First-principles data

ωB97M-V//ωB97X-D3(BJ) run on gas-phase ion-pair formation e⁻ + SiHMe(OEt)2 → SiMe(OEt)2⁺ + H⁻ + e⁻ (remark: not checked against measurements) finished: thermochemical reaction threshold ΔE(0 K) = 8.96 eV
r²SCAN-D4//ωB97X-D3(BJ) run on the gas-phase dissociative electron attachment e⁻ + WClBr2 → WBr2 + Cl⁻ (remark: not checked against measurements) finished: thermochemical reaction threshold ΔE(0 K) = 0.93 eV
B2GP-PLYP-D3(BJ)//ωB97X-D3(BJ) run on reaction InFBr2(g) + e⁻ → InBr2⁺(g) + F⁻(g) + e⁻ (remark: not checked against measurements) finished: thermochemical reaction threshold ΔE(0 K) = 8.83 eV
CCSD(T)//ωB97X-D3(BJ) run on the gas-phase dissociative electron attachment e⁻ + GeMe(NH2)3 → GeMe(NH2)2 + NH2⁻ (remark: not checked against measurements) finished: thermochemical reaction threshold ΔE(0 K) = 3.11 eV
PBE0-D3(BJ)//ωB97X-D3(BJ) run on gas-phase dissociative ionization e⁻ + nBuSH → CH3CH2CH2CHSH + H⁺ + 2 e⁻, parent molecule: 1-butanethiol (remark: not checked against measurements) finished: thermochemical reaction threshold ΔE(0 K) = 17.43 eV
CCSD(T)//ωB97X-D3(BJ) run on dissociative electron ionisation of an isolated AlCl(NH2) molecule giving neutral Al(NH2), Cl⁺ and 2 outgoing electrons (remark: not checked against measurements) finished: thermochemical reaction threshold ΔE(0 K) = 16.16 eV
B2GP-PLYP-D3(BJ)//ωB97X-D3(BJ) run on the gas-phase dissociative electron attachment e⁻ + SiMe2(NMe2)2 → SiMe2(NMe2)⁻ + NMe2 (remark: not checked against measurements) finished: thermochemical reaction threshold ΔE(0 K) = 3.34 eV
r²SCAN-D4//ωB97X-D3(BJ) run on the gas-phase dissociative ionization e⁻ + HfCpMe3 → HfCpMe2 + CH3⁺ + 2 e⁻ (remark: not checked against measurements) finished: thermochemical reaction threshold ΔE(0 K) = 13.32 eV
r²SCAN-D4//ωB97X-D3(BJ) run on the gas-phase dissociative ionization e⁻ + MgH(NEtMe) → MgH + NEtMe⁺ (rearranged) + 2 e⁻ (remark: not checked against measurements) finished: thermochemical reaction threshold ΔE(0 K) = 8.07 eV
r²SCAN-D4//ωB97X-D3(BJ) run on dissociative electron ionisation of an isolated AsF5 molecule giving neutral AsF4, F⁺ and 2 outgoing electrons (remark: not checked against measurements) finished: thermochemical reaction threshold ΔE(0 K) = 21.70 eV
B2GP-PLYP-D3(BJ)//ωB97X-D3(BJ) run on reaction WH2F4(g) + e⁻ → WH2F3⁺(g) + F⁻(g) + e⁻ (remark: not checked against measurements) finished: thermochemical reaction threshold ΔE(0 K) = 10.06 eV
PBE0-D3(BJ)//ωB97X-D3(BJ) run on gas-phase dissociative electron attachment e⁻ + GeH3Et → GeH2Et⁻ + H (remark: not checked against measurements) finished: thermochemical reaction threshold ΔE(0 K) = 2.07 eV
PBE0-D3(BJ)//ωB97X-D3(BJ) run on I atom elimination from PH2I upon gas-phase electron capture to leave the PH2⁻ anion (remark: not checked against measurements) finished: thermochemical reaction threshold ΔE(0 K) = 1.03 eV
B2GP-PLYP-D3(BJ)//ωB97X-D3(BJ) run on gas-phase dissociative ionization e⁻ + Si(OMe)3(OCH2CF3) → Si(OMe)2(OCH2CF3) + OCH3⁺ (rearranged) + 2 e⁻ (remark: not checked against measurements) finished: thermochemical reaction threshold ΔE(0 K) = 12.51 eV
r²SCAN-D4//ωB97X-D3(BJ) run on the gas-phase dissociative ionization e⁻ + YCl3(PH3) → YCl2(PH3)⁺ + Cl + 2 e⁻ (remark: not checked against measurements) finished: thermochemical reaction threshold ΔE(0 K) = 11.24 eV
ωB97M-V//ωB97X-D3(BJ) run on gas-phase reaction e + Zr(NH2) → Zr⁺ + NH2 + 2e (remark: not checked against measurements; a ground state's spin is unsure; an atom's spin-orbit lowering may be too small) finished: thermochemical reaction threshold ΔE(0 K) = 10.52 eV